r²SCAN predicts that UV$_2$O$_6$ in P$\bar{3}$1m has a mean atomic volume of 11 Å^3/atom.
r2SCAN+rVV10 gives the (01-12) surface of alpha-AgGaO2 in R-3m an E$_{surf}$ of 1.0 J/m2.
r2SCAN+rVV10 predicts that monoclinic UTl₃F₇ in Cm, #8 has a mean atomic volume of 19 Å^3/atom.
r²SCAN predicts that Mg$_3$HfCu$_8$ in R3m has a mean atomic volume of 14 Å^3/atom.
r2SCAN, harmonic gives 3R-CuRhO$_2$ (element: Cu) a min ω$_{opt}$(Γ) (r2SCAN, < 0 if imaginary) of 138 cm-1, a frequency of the top phonon branch at Γ at the r2SCAN level, ignoring LO-TO splitting of 695 cm-1, a minimum r2SCAN phonon frequency at cell-doubling zone-boundary points (negative if imaginary) of 43 cm-1, a softest unstable phonon frequency calculated with the r2SCAN functional (negative, or 0 if there is none) of 0 cm-1, an ω$_{max}$ (r2SCAN) of 720 cm-1 and a mean phonon wavenumber at the r²SCAN level of 372 cm-1.
an optimally tuned hybrid (PBE-based, with a spin-orbit correction) gives beta-Ga$_2$O$_3$ in C2/m a computed E$_g$,dir − E$_g$,fund (OT hybrid functional) of 0.00 eV.
the study of a defect (r2SCAN, against HSE06's band edges) predicts that H in an interstitial position (H$_{i}$) in Ca$_6$Si$_2$O in P2$_1$/c has a mid-gap defect formation energy in the most favourable chemical-potential limit of -0.08 eV.
r²SCAN gives the (10$\bar{1}$0) LaAu$_3$ surface in P6$_3$/mmc an adsorption energy of intact NH$_3$ (r²SCAN) of -0.85 eV.